With r2SCAN+rVV10, we obtain for P42/mnm FeGa3(001) on P-4m2 InGaAs2(100) [zincblende (110)] a W_sep of 1.47 J m-2, a smallest cross-interface atomic separation of 2.27 angstrom and an interface dipole Δ of -0.55 eV. Calculations on BeAl2O4(100) (olivine type) with a Pt(111) overlayer with r2SCAN+rVV10 (remark: this method failed a lab check: a work of adhesion's change between two substrates) yield a W_sep of 1.52 J m-2, a work of adhesion W_ad (at most 2γ_metal) of 1.52 J m-2 and a θ_c of 106 deg. With r2SCAN+rVV10, we obtain for CuTe(001) on SiGe(110) (remark: this method failed a lab check: work of separation) a W_sep of 0.46 J m-2. With r2SCAN+rVV10, we obtain for HfS3(001) on Bi2Te2Se(0001) a W_sep of 0.29 J m-2, a smallest cross-interface atomic separation of 3.73 angstrom and an interface dipole Δ of -0.07 eV. With r2SCAN+rVV10, we obtain for CdSiAs2(110) on AlAs(110) a W_sep of 1.63 J m-2, a min. cross-interface atomic distance of 2.40 angstrom and an interface dipole Δ of -0.06 eV. With r2SCAN+rVV10, we obtain for MoO3(100) on Sr3P4(010) a W_sep of 1.13 J m-2, a smallest cross-interface atomic separation of 2.40 angstrom and an interface dipole Δ of 3.61 eV. Calculations on B6As(0001) on cubic ZrO2(111) with r2SCAN+rVV10 yield a W_sep of 2.22 J m-2, a smallest cross-interface atomic separation of 1.39 angstrom and an interface dipole Δ of 1.15 eV. With r2SCAN+rVV10, we obtain for AlSb(110) on CdCN2(01-12) a W_sep of 0.59 J m-2, a smallest cross-interface atomic separation of 1.88 angstrom and an interface dipole Δ of 0.41 eV. Calculations on YAlO3(100) on RuIn3(101) with r2SCAN+rVV10 yield a W_sep of 0.99 J m-2, a smallest cross-interface atomic separation of 2.14 angstrom and an interface dipole Δ of -0.94 eV. Calculations on P21/c Ba3As14(010) on I4/mmm CaO2(001) with r2SCAN+rVV10 yield a W_sep of 0.90 J m-2, a smallest cross-interface atomic separation of 1.76 angstrom and an interface dipole Δ of 1.37 eV. With r2SCAN+rVV10, we obtain for InAs(110) on InGaSb2(112) [zincblende (110)], coincidence cell 2 a W_sep of 1.28 J m-2, a min. cross-interface atomic distance of 2.48 angstrom and an interface dipole Δ of 0.10 eV. With r2SCAN+rVV10, we obtain for Si-terminated Ti3SiC2(0001) (312 MAX type) with a Mg(0001) overlayer a W_sep of 1.95 J m-2, a work of adhesion W_ad (at most 2γ_metal) of 1.33 J m-2, a θ_c of 0 deg and an equilibrium interfacial distance d_0 of 2.19 angstrom. With r2SCAN+rVV10, we obtain for ScAl3(111) on Ba2HfS4(001) (remark: this method failed a lab check: work of separation) a W_sep of 0.89 J m-2. Calculations on α-W(111) on ZrSe2(0001) with r2SCAN+rVV10 (remark: this method failed a lab check: work of separation) yield a W_sep of 1.66 J m-2. Calculations on Pmn21 Cu2MgSiS4(010) on Fm-3m Cs2ZrCl6(111) with r2SCAN+rVV10 yield a W_sep of 0.27 J m-2, a smallest cross-interface atomic separation of 3.06 angstrom and an interface dipole Δ of 0.65 eV. Calculations on MnPt(101) on ZnPtF6(01-12) with r2SCAN+rVV10 (remark: this method failed a lab check: work of separation) yield a W_sep of 1.66 J m-2. With r2SCAN+rVV10, we obtain for Fm-3m CaTe(100) on P-3m1 HfS2(0001) a W_sep of 0.28 J m-2, a smallest cross-interface atomic separation of 3.26 angstrom and an interface dipole Δ of -0.37 eV. With r2SCAN+rVV10, we obtain for InN(10-10) on La2SiO5(010) a W_sep of 0.91 J m-2, a smallest cross-interface atomic separation of 2.22 angstrom and an interface dipole Δ of 1.13 eV. Calculations on K(110) on YF3(111) (β-YF3 structure) with r2SCAN+rVV10 (remark: this method failed its lab check) yield a W_sep of 0.42 J m-2, a work of adhesion W_ad (at most 2γ_metal) of 0.26 J m-2 and a θ_c of 0 deg. With r2SCAN+rVV10, we obtain for Li2SiO3(100) (lithium metasilicate type) with a W(110) overlayer (remark: this method failed a lab check: a work of adhesion's change between two substrates) a W_sep of 0.76 J m-2, a work of adhesion W_ad (at most 2γ_metal) of 0.76 J m-2 and a θ_c of 144 deg. Calculations on SiTe2(10-10) on NbP(103) with r2SCAN+rVV10 yield a W_sep of 0.80 J m-2, a smallest cross-interface atomic separation of 2.25 angstrom and a Φ(film) − Φ(substrate) of -0.44 eV. Calculations on ZrSi(210) (FeB type) with a CoAl(110) overlayer with r2SCAN+rVV10 yield a W_sep of 3.06 J m-2, a work of adhesion W_ad (at most 2γ_metal) of 3.06 J m-2, a θ_c of 82 deg and an equilibrium interfacial distance d_0 of 1.90 angstrom. With r2SCAN+rVV10, we obtain for NiWO4(010) on NiTiO3(0001) a W_sep of 0.91 J m-2, a smallest cross-interface atomic separation of 2.00 angstrom and an interface dipole Δ of 0.19 eV. With r2SCAN+rVV10, we obtain for HfSi(110) on Ga2AsP(001) [zincblende (100)] (remark: this method failed a lab check: work of separation) a W_sep of 1.62 J m-2.